3C-GaP, V_Ga-H_i, charge -2, atom: P with 3 Ga at 2.31 to 2.32 Å, 2.2 Å from the defect by r2SCAN ΔSCF (remark: such values missed their lab check, which had only other elements; one k-point can split like atoms by about 0.3 eV) → P 2p core-level binding energy shift from the defect-free crystal -1.38 eV, initial-state component of the phosphorus 2p XPS chemical shift, referenced to the defect-free host -1.39 eV, screening contribution to the P 2p binding-energy shift with respect to the pristine crystal 0.01 eV